Calculated properties

hexagonal AgK5S3 [P-62m, No. 189], biaxial ε∥ = -3%, (0001) plane; PBEsol; strain normal to the (0001) plane 0.081 %
rhombohedral PdPtRb4F12 [R-3m, No. 166], biaxial ε∥ = -0.8%, (0001) plane; PBE; strain normal to the (0001) plane 0.708 %
CdI2-type hafnium diselenide, biaxial ε∥ = -1%, (0001) plane; PBE+D3(BJ); strain normal to the (0001) plane 0.374 %
MgZnO2 [R-3m], +0.8% biaxial strain in the (0001) plane; PBEsol; strain normal to the (0001) plane -0.496 %
trigonal platinum(IV) sulfide [P-3m1, No. 164], biaxial ε∥ = +1%, (0001) plane; PBE+D3(BJ); strain normal to the (0001) plane -1.609 %
trigonal Ag6TeSe5 [P3m1, No. 156], biaxial ε∥ = -3%, (0001) plane; PBE; strain normal to the (0001) plane 2.206 %
rhombohedral Ta4ZrC5 [R-3m, No. 166], biaxial ε∥ = -1%, (0001) plane; PBE; strain normal to the (0001) plane 0.703 %
hexagonal AlCr2Ti2N3 [P6_3mc, No. 186], biaxial ε∥ = -1.5%, (0001) plane; PBE; strain normal to the (0001) plane 0.972 %
rhombohedral Al2MgS2Se2 [R-3m, No. 166], biaxial ε∥ = -0.8%, (0001) plane; PBE+D3(BJ); strain normal to the (0001) plane 0.413 %
hexagonal Sc2H3P3O9 [P6_3/m, No. 176], biaxial ε∥ = +2.4%, (0001) plane; PBE; strain normal to the (0001) plane -0.468 %
rhombohedral Ge3Si5C5Sn3 [R3m, No. 160], biaxial ε∥ = +3%, (0001) plane; PBE; strain normal to the (0001) plane -0.988 %
trigonal Ga6In2Se5S3 [P3m1, No. 156], biaxial ε∥ = -2.25%, (0001) plane; r2SCAN+D3(BJ); strain normal to the (0001) plane 1.197 %
hexagonal tungsten carbide [P-6m2, No. 187], biaxial ε∥ = +1%, (0001) plane; PBE; strain normal to the (0001) plane -0.349 %
rhombohedral BaTiO3 [R3m], +1.2% biaxial strain in the (0001) plane; PBE; strain normal to the (0001) plane -0.297 %
In3GaSe4 [P3m1], -3% biaxial strain in the (0001) plane; PBE+D3(BJ); strain normal to the (0001) plane 1.740 %
Te3MoO12 [R-3], -0.5% biaxial strain in the (0001) plane; PBE; strain normal to the (0001) plane 0.363 %